First-principles data

- orthorhombic GeSi6C7 (Cmc2_1, No. 36): G₀W₀@r²SCAN calculated Eg (G0W0) 3.33 eV
- monoclinic ordered Li2Hg0.25Cd0.75Cl4 (Pm, No. 6): G₀W₀@r²SCAN calculated Eg (G0W0) 4.36 eV
- lucabindiite (KAs4O6Cl): G₀W₀@r²SCAN calculated Eg (G0W0) 5.76 eV
- monoclinic PdS6Cl2 (P2_1/c, No. 14): G₀W₀@r²SCAN calculated Eg (G0W0) 3.30 eV